When Ti3SnO8 (C2/m) is calculated with B3LYP, the calculated lowest direct bandgap is 5.27 eV, the calculated E_g (with SOC) is 5.17 eV, the volumetric mass density is 3.94 g/cm3 and the E_compound − E_competing phases is 69 meV/atom.
We ran HSE on BiSbAsTe₃SI (R3m) and found that its calculated lowest direct bandgap is 0.83 eV.
We ran HSE on cristobalite-type BPO₄ (I-4) and found that its calculated lowest direct bandgap is 9.63 eV, its volumetric mass density is 2.73 g/cm3 and its E_compound − E_competing phases is -195 meV/atom. In the lab, BPO4 (I-4) shows a density of 2.802 g/cm³ (high-cristobalite type, X-ray density).
When MgP8N14 (Cmcm) is calculated with HSE, the calculated lowest direct bandgap is 5.40 eV, the volumetric mass density is 3.16 g/cm3 and the E_compound − E_competing phases is -30 meV/atom.
We ran HSE on SrTi2O5 (Pmmn) and found that its calculated lowest direct bandgap is 4.86 eV.
When SrCdO2 (Pnma) is calculated with HSE, the calculated lowest direct bandgap is 2.10 eV.
When C₂F₄ (P2₁/c) is calculated with HSE, the calculated lowest direct bandgap is 6.42 eV.
When BaCa₂Te₃ (P-3m1) is calculated with r²SCAN, the calculated lowest direct bandgap is 2.63 eV.
We ran HSE on NaLiBeF4 (I-4) and found that its calculated lowest direct bandgap is 9.95 eV.
When PtSn₃Se₄S₄ (P-3m1) is calculated with HSE, the calculated lowest direct bandgap is 1.53 eV.
When Zn₂PdO₃ (P-4m2) is calculated with HSE, the calculated lowest direct bandgap is 1.83 eV.
We ran HSE on TiNb₂O₆ (P4₂/mnm) and found that its calculated lowest direct bandgap is 0.63 eV.